{"compound": "Cl atom loss from gaseous HfCl4 to form HfCl3", "method": "CCSD(T)//ωB97X-D3(BJ)", "remark": "not checked against measurements", "BDE at 0 K [eV]": 5.20}
{"compound": "monoclinic InGaZnO4 (IGZO)", "space_group": "#10", "system": "nearest-neighbor Al_Ga–F_i pair, cation-ordered supercell, global-minimum configuration found per charge state", "method": "r2SCAN", "remark": "not checked against measurements", "min eig(P_ij), elastic dipole tensor, q = -1, E_F − E_VBM = 0 (positive for expansion) [eV]": -2.5, "middle of the three eigenvalues of the elastic dipole P, charge state q = -1, Fermi level pinned at the VBM, P > 0 for expansion [eV]": 6.0, "largest eigenvalue of the defect force-dipole tensor at charge -1, with the Fermi level at the valence band edge (positive when the defect expands the lattice) [eV]": 11.1}
{"compound": "clean GaP(001)-2×4 with mixed dimers", "system": "reaction InCH3(g) → InCH3* (adsorption of a growth species), computational cell spanning 2.36 nm^2", "method": "HSE06-D3(BJ)//r2SCAN+rVV10", "remark": "not checked against measurements; a bond of the slab itself opens", "adsorption energy (negative if bound) [eV]": -1.78}
{"compound": "In_Al defect near the interface between amorphous Al2O3 and the amorphous InGaZnO4 beneath it", "system": "d = 1.4 Å from interface 1 into a-Al2O3, local coordination 4 × O", "method": "HISS", "remark": "one site in one model; shallow levels aren't counted", "equilibrium charge state over the entire bandgap of amorphous InGaZnO4 [e]": 0.00}
{"compound": "reaction MoO2Cl2* + SiH3* → MoO2Cl* + SiH3Cl* on Mo/Si-terminated tetragonal MoSi2(110)", "method": "r2SCAN+rVV10//rev-vdW-DF2", "remark": "this method puts whole depositions too far uphill", "energy change of the surface reaction, each species adsorbed on its own [eV]": 0.24}
{"compound": "extra Na atom in phosphosilicate glass with one P to eight Si", "system": "charge state +1, averaged over cells", "method": "HSE06 on r2SCAN geometries", "remark": "not checked against measurements; the glass is a bond-switching model", "diffusion barrier for 10 Å of travel starting at the global-minimum site [eV]": 0.92}
{"compound": "breakdown of Ti(HBr)(NH2)Br already adsorbed on N/Ti-terminated TiN(100) into Ti(NH2)Br* and HBr*", "method": "optB88-vdW//rev-vdW-DF2", "remark": "the same calculation in rev-vdW-DF2 missed its lab check; freeing the products takes more than this barrier; a reactant or product has no intact minimum", "reaction barrier measured from the adsorbed reactant [eV]": 0.11}
{"compound": "(101)-oriented alpha-cristobalite SiO2 with 4.9 Q3 Si-OH surface sites per nm²", "system": "band of the bend of OH bonded to Si (mixed with the motion of the slab's own bonds; Si-O stretch of OH bonded to Si; 2 modes per cell) at the reacting site before the step O-H* + SiH2I2 → O-SiH2I* + HI, slab model with a cell area of 1.6 nm²", "method": "rev-vdW-DF2", "remark": "such values missed their lab check in r2SCAN+rVV10", "intensity-weighted mean harmonic frequency [cm-1]": 976}
{"compound": "water attack on cluster-modeled SiCN (Si(CH3)2(NH2)-NHSiH3) with Si-N bond rupture in aqueous solution", "system": "3 additional explicit water molecules, pure water, direct pathway without an adduct", "method": "ωB97M-V/C-PCM//B3LYP-D4", "remark": "this method missed its lab check", "relative Gibbs energy of the pre-reactive complex (25 °C, separated reactants as zero) [kJ mol⁻¹]": 23.7, "ΔG(separated reactants → TS, 25 °C) for concerted Si–O formation, Si–N cleavage and H transfer [kJ mol⁻¹]": 131.8, "ΔG(separated reactants → product complex) at 25 °C [kJ mol⁻¹]": -11.2}
{"compound": "bare wurtzite ZnO(10-10)", "system": "reaction Zn* + 2 HCl(g) + TMEDA(g) → Zn vacancy holding 2 H + ZnCl2(TMEDA)(g) (TMEDA = tetramethylethylenediamine) at a top Zn atom (originally bonded to 3 O), 1.34 nm² cell", "method": "rev-vdW-DF2//r2SCAN+rVV10", "remark": "not checked against measurements", "overall energy of reaction per atom etched [eV]": -2.91}
{"compound": "O-covered Mo(110) (0.50 ML, threefold sites, 2×1)", "system": "Ru atom (bonded to 4 O) of intact adsorbed RuO4, adsorbed at a surface density of 0.89 × 10¹⁴ per cm²", "method": "RPBE ΔSCF on r2SCAN+rVV10 geometries", "remark": "not checked against measurements; partly dissociated, with a bond stretched by over 18%; at best metastable, as a reacted form is lower; a bond of the surface opens; less sure for a transition metal in a compound", "Ru 3d5/2 BE shift from Ru with 4 bonded O neighbors in RuO4 vapor (WF of the adsorbate-free surface added) [eV]": -8.92}
{"compound": "gaseous Mo(OAc)2", "system": "name: bis(acetato)molybdenum", "method": "binary-encounter-Bethe (BEB) theory on Hartree-Fock orbitals with an ωB97M-V threshold", "remark": "not checked against measurements; Hartree-Fock's electronic state may differ from DFT's", "Maxwellian electron-impact ionization rate coefficient at T_e = 2 eV [m³/s]": 3.6e-16, "Maxwellian electron-impact ionization rate coefficient at T_e = 3 eV [m³/s]": 2.7e-15, "Maxwellian electron-impact ionization rate coefficient at T_e = 5 eV [m³/s]": 1.8e-14, "Maxwellian electron-impact ionization rate coefficient at T_e = 10 eV [m³/s]": 1.1e-13}